Within RPBE//r2SCAN+rVV10, the ligand transfer Cl* + SiI(CH3)3 → I* + SiCl(CH3)3, which hands I to a top Hf atom (originally bonded to 4 O and 3 Cl) on chlorinated m-HfO2(-111) with 9.2 Cl/nm² (1.31 nm² slab cell) (remark: not checked against measurements; a far lower form of the product probably exists; includes the strain of a crowded layer) is found to have a reaction energy from the separated reactants to the separated products of 0.25 eV and a reaction energy from the separated reactants to the adsorbed products, before desorption of 2.94 eV.
the step H2O* + Cl* → HCl* + OH* on the η2-CuAl(001) surface terminated by Al/Cu (setting b < c < a) was studied in optB88-vdW//rev-vdW-DF2 (remark: not checked against measurements), where its reaction energy E_rxn, non-interacting separate adsorbates equals 0.74 eV.
the reaction IrO(Cp)* → Ir(Cp)* + O* on Ir(100) was studied in optB88-vdW//rev-vdW-DF2 (remark: this method puts whole depositions too far uphill; an adsorbate's ring lies on the surface, and has nearly left its metal), where its reaction energy E_rxn, non-interacting separate adsorbates equals -0.36 eV.
the reaction HCOOH* → HCO* + OH* on Ru(0001) precovered with 5.9 CH3 per nm² (1.02 nm² cell) was studied in r2SCAN+rVV10//rev-vdW-DF2 (remark: not checked against measurements; an adsorbed state may be short-lived), where its reaction energy E_rxn, non-interacting separate adsorbates equals -0.43 eV.